{"formula": "Ta(CH3CH(CH2)CH3)Cl4(ad) → TaCl4(ad) + CH3CH(CH2)CH3(ad) on Al3Ta(110) (Al-terminated)", "xc": "optB88-vdW//rev-vdW-DF2", "remark": "this method puts whole depositions too far uphill; the program warned about an electronic state", "ΔrE for separately adsorbed species [eV]": -1.00}
{"formula": "Co", "sg": "P63/mmc", "case": "in compression along [0001], other stresses relaxed", "xc": "DFT (PBEsol)", "Co–Co bond length (most elongated bond, 0% compressive strain) [Å]": 2.457, "Co–Co bond length (most elongated bond, 0.8% compressive strain) [Å]": 2.462, "Co–Co bond length (most elongated bond, 2% compressive strain) [Å]": 2.469, "Co–Co bond length (most elongated bond, 4% compressive strain) [Å]": 2.482, "Co–Co bond length (most elongated bond, 6% compressive strain) [Å]": 2.498, "Co–Co bond length (most elongated bond, 8% compressive strain) [Å]": 2.516}
{"formula": "the reaction cyclo[CH(SiH2)CHCHCHCH]* → cyclo[CH(SiH)CHCHCHCH]* + H* on Si-terminated TiSi(210) (axes b < c < a)", "xc": "optB88-vdW//rev-vdW-DF2", "remark": "the same calculation in rev-vdW-DF2 missed its lab check", "transition-state energy relative to the adsorbed reactant [eV]": 0.37}
{"formula": "polar orthorhombic (Pca21) HfO2 with Ca on 3.12% of the cation sites and compensating vacancies on 1.56% of the O sites", "case": "(111) film at +3% biaxial strain, one quasi-random Hf31CaO63 cell, uniform polarization reversal through the tetragonal structure", "xc": "HSE06 on r2SCAN+rVV10 geometries", "remark": "not checked against measurements; the tetragonal structure is no minimum here, so the path may pass by others", "transition-state energy for polarization switching, relative to the initial polar state [meV per formula unit]": 33.4}
{"formula": "low quartz (SiO2)", "case": "Au interstitial defect (Au_{i}), total magnetic moment 1 μB for q = +2 and 0 μB for q = +1", "xc": "DD-r2SCAN", "remark": "such values missed their lab check", "reorganisation energy λ for q = +2, starting at the q = +1 equilibrium geometry [eV]": 1.16, "Huang–Rhys factor on the q = +2 potential energy surface, starting from the q = +1 structure": 32, "effective phonon energy ħΩ in charge state +2, along the +2/+1 configuration coordinate [meV]": 28, "reorganisation energy λ for q = +1, starting at the q = +2 equilibrium geometry [eV]": 1.26, "Huang–Rhys factor on the q = +1 potential energy surface, starting from the q = +2 structure": 38, "effective phonon energy ħΩ in charge state +1, along the +2/+1 configuration coordinate [meV]": 26}
{"formula": "bare Mo(110)", "case": "reaction SiMe3(NMe2) → C5H14NSi* + H* (by C-H scission; SiMe3(NMe2) = (dimethylamino)trimethylsilane), 1.12 nm² cell", "xc": "r2SCAN+rVV10", "remark": "this method missed its lab check on barriers", "activation barrier relative to the adsorbed state [eV]": 0.41, "transition-state energy referenced to the reactants at infinite separation [eV]": -0.92}
{"formula": "CHCHCHCHCHO_ads on iridium (111)", "xc": "rev-vdW-DF2", "remark": "some starts fell apart, so it may be short-lived", "shortest C-Ir distance (adsorbate C, surface Ir) [Å]": 2.05, "shortest O-Ir distance (adsorbate O, surface Ir) [Å]": 2.01, "longest intra-adsorbate C-C bond length [Å]": 1.51, "d(C–O) in the adsorbate [Å]": 1.36}
{"formula": "bare TiN(100) slab", "case": "reaction Si(nPr)(OMe)3 → C6H15O3Si* + H* (by C-H scission, with the H going to the surface's N; Si(nPr)(OMe)3 = trimethoxy(propyl)silane), cell footprint 1.16 nm², gas pressure set to 10 Pa", "xc": "transition-state theory on r2SCAN+rVV10", "remark": "this method missed its lab check on sticking probabilities; crowded by its periodic images; the product can fall back, so it assumes a further step that takes 1 s; with estimated vibrations", "lg(r_net / s⁻¹) per site, competing pathways excluded, T = 150 °C": -12.5, "lg(r_net / s⁻¹) per site, competing pathways excluded, T = 250 °C": -9.8, "lg(r_net / s⁻¹) per site, competing pathways excluded, T = 350 °C": -8.3, "lg(r_net / s⁻¹) per site, competing pathways excluded, T = 450 °C": -9.3}
{"formula": "the gas-phase reaction TaPhF4 → TaF4 + Ph", "xc": "ωB97M-V//PBE0-D3(BJ)", "remark": "not checked against measurements", "bond dissociation energy at 298 K (as an enthalpy) [kJ mol⁻¹]": 333.6, "reaction Gibbs free energy at 298 K and 1 bar [kJ mol⁻¹]": 278, "reaction Gibbs free energy at 500 K and 1 bar [kJ mol⁻¹]": 238, "reaction Gibbs free energy at 700 K and 1 bar [kJ mol⁻¹]": 199}
{"formula": "As2Se3", "sg": "C2/m", "case": "interstitial Ni", "xc": "r2SCAN+rVV10 with HSE06 band edges", "remark": "a lower state may be missing; less sure for a partly filled d or f shell; a charge may not be stable; this method missed its lab check", "double donor level (2+/1+) above Ev [eV]": 0.29, "double donor level (2+/1+) below Ec [eV]": 0.77, "donor level (1+/0) above Ev [eV]": 0.39, "donor level (1+/0) below Ec [eV]": 0.67}
{"formula": "wz-ZnO:Li,Sc with 4.17% Li and 4.17% Sc as percentages of all cation sites", "case": "zero stress, one Zn44Li2Sc2O48 special quasirandom structure (SQS)", "xc": "DFT-LDA", "remark": "not checked against measurements", "static k value perpendicular to the c-axis at fixed strain": 9.06, "c-axis static dielectric constant, strain-clamped": 10.04}
{"formula": "Pca2₁ Hf0.5Zr0.5O2 with 6.25% Sc on cation sites, compensated by vacancies on 1.56% of O sites", "case": "polar-phase (111) in-plane lattice, ε∥ = -2%, this phase in its lowest-energy epitaxial orientation, single quasirandom Hf15Zr15Sc2O63 supercell", "xc": "r2SCAN+rVV10", "effective number of nearest neighbors of O": 3.4, "mean bond length at O sites [Å]": 2.121}
{"formula": "NH3 adsorbed on Si(100)-(2×1), with one F on each dimer atom", "case": "coverage 0.85 per nm², intact", "xc": "r2SCAN+rVV10", "remark": "not checked against measurements", "E_ads (negative for stable adsorption) [eV]": -0.60}
{"formula": "zinc-blende SiGe", "sg": "F-43m", "case": "Cd on Si's site, an ordered alloy, in its lowest form at each charge", "xc": "DFT (r2SCAN)", "remark": "not checked against measurements", "V_rel (q = -2, EF = VBM) [Å3]": 11.6, "relaxation volume ΔV_rel of the -2 charge state, Fermi energy at the conduction band edge [Å3]": 17.2, "formation energy shift per percent of tensile biaxial (001) strain, q = -2, at EF = EV [meV/%]": -79, "first derivative of the defect formation energy with respect to tensile strain, [110] uniaxial stress, q = -2, Fermi level pinned at the top of the valence band [meV/%]": -38}
{"formula": "In-site-doped InP (F-43m) with 3.1×10²⁰ Sn atoms per cm³ (1.56% of that sublattice)", "case": "periodically repeated neutral impurity, at the pure host's r2SCAN+rVV10 lattice constants, SOC not included", "xc": "LAK on r2SCAN geometries", "remark": "the same calculation in HSE06 missed its lab check", "Burstein–Moss shift ΔEBM (undoped host, rigid bands, same electron concentration) [eV]": 0.810, "optical effective mass for the same electron doping modeled by a rigid Fermi-level shift in the undoped host [m_e]": 0.280, "unscreened plasmon energy of the undoped host at matched electron density in the rigid-band approximation (RBA) [eV]": 1.23}
{"formula": "gas-phase reaction SeH(hmds) → Se + SiMe3(NHSiMe3)", "case": "hmds: bis(trimethylsilyl)amido", "xc": "transition-state theory on ωB97M(2)//PBE0-D3(BJ)", "remark": "not checked against measurements; the products need a change of spin", "lg(k∞/s⁻¹) at T = 200 °C": -2.7, "lg(k∞/s⁻¹) at T = 300 °C": 0.0, "lg(k∞/s⁻¹) at T = 400 °C": 1.9}